Calculated properties

crystal; case; method; remark; principal ²⁹Si hyperfine value (smallest in size) [MHz]; principal ²⁹Si hyperfine value (middle in size) [MHz]; principal ²⁹Si hyperfine value (largest in size) [MHz]
c-silicon; vacancy (V(Si)), charge +1, spin 1/2, about D2d symmetry, nucleus: Si with 4 Si at 2.34 to 2.39 Å, 2.35 Å from the atom with the most spin, mean of 8 alike; HSE06; "the ground state is unsure; may not be the lowest state of this charge; not fully relaxed; not the lowest state that a search found; the isotropic part lacks core polarization"; -4.33; -5.28; -12.8